Simulation summary

AuMgLaP₂ [P3m1] | r²SCAN | 5d-projected electron count per La site in the occupied bands: 2.1 | 4f-projected electron count per La site in the occupied bands: 0.2 | centroid of the occupied La 4f PDOS (E_VBM = 0): -2.05 eV | 5d-projected electron count per Au site in the occupied bands: 9.7 | centroid of the occupied Au 5d PDOS (E_VBM = 0): -4.89 eV | 3p-projected electron count per P site in the occupied bands: 4.2
NbZr₅ [Cmmm] | r²SCAN | 4d-projected electron count per Zr site in the occupied bands: 3.1 | mean energy of the filled zirconium 4d states measured from the Fermi level: -1.30 eV | 4d-projected electron count per Nb site in the occupied bands: 4.5 | mean energy of the filled niobium 4d states measured from the Fermi level: -1.19 eV
In₃CuPt₄Ba₂ [P4̄m2] | r²SCAN | 5s-projected electron count per In site in the occupied bands: 1.4 | mean energy of the filled indium 5s states measured from the Fermi level: -5.81 eV | 5p-projected electron count per In site in the occupied bands: 2.2 | mean energy of the filled indium 5p states measured from the Fermi level: -3.08 eV
Au₃K₂CsAs₂ [R3̄m] | r2SCAN+rVV10 | 4s-projected electron count per As site in the occupied bands: 1.7 | centroid of the occupied As 4s PDOS (E_VBM = 0): -10.24 eV | 4p-projected electron count per As site in the occupied bands: 4.2 | centroid of the occupied As 4p PDOS (E_VBM = 0): -2.04 eV